BiScS3 (Pnma), temperature: 300 by Boltzmann equation in PET-MAD, on a structure that the potential relaxed and DFT didn't → κC/(κP + κC) at 300 K (phonon BTE, ML potential) 7.61 %, MLIP-BTE ratio of four-phonon to total scattering for heat-conducting modes at T = 300 K 6.9 %, MFP below which phonons contribute 50% of κ_lat at 300 K (ML potential, BTE) 24.2 nm, a-axis lattice thermal conductivity at 300 K (BTE, machine-learned potential) 2.28 W m⁻¹ K⁻¹, BTE-calculated LTC along the b axis at 300 K using a machine-learning force field (MLFF) 4.94 W m⁻¹ K⁻¹, lattice thermal conductivity along the c axis at 300 K (BTE, MLIP) 0.95 W m⁻¹ K⁻¹